Q: What does r2SCAN+rVV10 give for amorphous Se0.61S0.31Ge0.08 (remark: a learned potential made the glass; this method failed its lab check; its conductivities tend to be low)?
A: The Allen–Feldman thermal conductivity κAF at room temperature is 0.129 W/mK and the thermal diffusivity D at room temperature is 0.0995 mm²/s.

Task: estimate the HSE06 hybrid DFT result for a carbon atom occupying an aluminum site (C_Al) in amorphous zirconium-aluminum-oxygen (18.2 at.% Zr, 18.2 at.% Al and 63.6 at.% O) (site-averaged) (remark: this method failed its lab check; a learned potential made the glass).
Answer: effective correlation energy U for charge state 0 -1.41 eV

Task: estimate the r2SCAN with HSE06's shift result for amorphous Si33Se67 (remark: a learned potential made the glass; this method failed a lab check: Tauc gap, between like materials).
Answer: computed Eg (Tauc) 2.593 eV

Q: What does r2SCAN+rVV10 give for amorphous SiB2N3H4 (1.727 g/cm3) (remark: a learned potential made the glass; this method failed its lab check; its conductivities tend to be low)?
A: The Allen–Feldman κ at 100 K is 0.287 W/mK, the Allen–Feldman κ at 150 K is 0.403 W/mK, the Allen–Feldman κ at 200 K is 0.494 W/mK, the Allen–Feldman κ at 250 K is 0.567 W/mK, the Allen–Feldman κ at 400 K is 0.716 W/mK and the Allen–Feldman κ at 500 K is 0.777 W/mK.

Q: What does r2SCAN+rVV10 give for amorphous Ta0.79Si0.12La0.09Ox (remark: a learned potential made the glass)?
A: The ⟨Z*⟩ of La is 4.38 e, the ⟨Z*⟩ of O is -2.41 e, the ⟨Z*⟩ of Si is 3.93 e and the ⟨Z*⟩ of Ta is 6.04 e.

Task: estimate the r2SCAN+rVV10 result for amorphous Zr0.51Al0.3Y0.19Ox (remark: a learned potential made the glass).
Answer: Cahill-Watson-Pohl minimum thermal conductivity at room temperature 1.1 W/mK, Cahill-Pohl minimum thermal conductivity at high temperature 1.3 W/mK, longitudinal wave velocity 6.33 km s⁻¹ and vT 3.30 km s⁻¹

Task: estimate the a learned potential result for amorphous silicon tantalum oxynitride (Si0.69Ta0.31O1.336N0.546).
Answer: density (d) 4.206 g/cm^3, total atom concentration 69.842 atoms/nm³ and average cation coordination number 4.317

Task: estimate the r2SCAN with HSE06's shift result for amorphous Te0.77Ge0.12Sb0.11 (remark: a learned potential made the glass; this method failed a lab check: Tauc gap, between like materials).
Answer: computed Eg (Tauc) 0.488 eV

Task: estimate the r2SCAN meta-GGA result for amorphous Ni0.64B0.36 (remark: a learned potential made the glass; this method failed its lab check).
Answer: total thermal conductivity λ at T = 600 K 11.4 W/mK

Q: What does r2SCAN+rVV10 give for amorphous Zn0.55Al0.26In0.13Si0.06Ox (remark: a learned potential made the glass)?
A: The electronic dielectric constant εel is 3.55 and the εs is 10.9.

Q: What does r2SCAN+rVV10 give for amorphous Zn44Ge30W20In6 oxide (remark: a learned potential made the glass)?
A: The harmonic phonon specific heat at 100 K is 0.196 kJ/(kg K), the harmonic phonon specific heat at 150 K is 0.276 kJ/(kg K), the harmonic phonon specific heat at 200 K is 0.336 kJ/(kg K), the harmonic phonon specific heat at 250 K is 0.381 kJ/(kg K), the harmonic phonon specific heat at room temperature is 0.416 kJ/(kg K) and the harmonic phonon specific heat at 400 K is 0.463 kJ/(kg K).

Q: What does r2SCAN+rVV10 give for amorphous Al0.75Mg0.19La0.06Ox (remark: a learned potential made the glass)?
A: The harmonic phonon specific heat at 100 K is 0.222 kJ/(kg K), the harmonic phonon specific heat at 150 K is 0.382 kJ/(kg K), the harmonic phonon specific heat at 200 K is 0.521 kJ/(kg K), the harmonic phonon specific heat at 250 K is 0.633 kJ/(kg K), the harmonic phonon specific heat at room temperature is 0.721 kJ/(kg K) and the harmonic phonon specific heat at 400 K is 0.840 kJ/(kg K).